Calculated properties

formula & case & theory & remark & Fermi contact term for ⁶⁹Ga [MHz] & dipolar hyperfine coupling T(⁶⁹Ga) (A∥ = A_iso + 2T) [MHz] \\
\hline
Ga1 N1 & Be_Ga–Fe_Ga pair, charge 0, spin 3, about C1 symmetry, nucleus: Ga with 4 N at 1.93 to 1.95 Å, 5.52 Å from the atom with the most spin & r2SCAN on HSE06 geometries & a state with opposed spins is lower; not HSE06's ground state; the isotropic part lacks core polarization; in a test radical the isotropic part was over 25% off the all-electron value & -16.4 & 0.20 \\
monoclinic Ga2O3 & Mg_Ga–N_O pair, charge +3, spin 1/2, on the O site with 3 Ga at a mean 1.91 Å and the Ga site with 6 O at a mean 2.00 Å, about C1 symmetry, nucleus: Ga with 4 O at 1.77 to 1.98 Å, 2.58 Å from the atom with the most spin & HSE06 & the isotropic part lacks core polarization & 75.9 & 7.03 \\
As1 Ga1 & As_Ga–Ga_As pair, charge -1, spin 1/2, about C3v symmetry, nucleus: Ga with 1 Ga at 2.39 Å and 3 As at 2.47 to 2.50 Å, 4.63 Å from the atom with the most spin, mean of 3 alike & PBEsol on HSE06 geometries & this charge is never the stable one; rough, as it's sensitive to the k-mesh; the isotropic part lacks core polarization & -8.55 & 0.50 \\